Calculated properties

LuYO₃ in P3m1, Ca_Lu defect, 1 of 6 replaced by DFT (PBEsol) -> lattice constant a 3.602 Å, lattice constant c 5.725 Å, mean distance from the doped site to its 4 nearest neighbours 2.264 Å, change in volume per atom 1.210 %
TiGeSi, (010) thin film, with a thickness of about 9 Å, orientation given in the ordered crystal's own axes by DFT (PBEsol) -> lattice constant a 4.838 Å, lattice constant b 4.838 Å, mean distance to the nearest neighbour 2.539 Å, height between the outermost atoms 6.694 Å